{"compound": "wurtzite AlAs", "space_group": "P63mc, no. 186", "system": "neutral Li_i defect, As-rich environment, 48 atoms per supercell", "method": "PET-OMat-S+D3(BJ) (machine-learned potential)", "E_f [eV]": -0.38}